Simulation summary

* Al5P2As2Sb (I-4m2): TASK electron effective mass m* 0.36 mₑ
* NiZrHfS₄ (Cm), under biaxial strain of +2% in the (001) plane: PET-OMat-S+D3(BJ) (machine-learned potential) (remark: without LO-TO splitting) highest Γ-point phonon frequency 387 1/cm
* PtRhWV (Pmmm), sheared by +3% between the [100] and [001] axes: r2SCAN (remark: without LO-TO splitting) highest Γ-point phonon frequency 244 1/cm
* SnSi₃ (Imm2): CHGNet 0.3.0 (machine-learned potential) lowest ω_opt(Γ) (< 0 if imaginary) 40.68 1/cm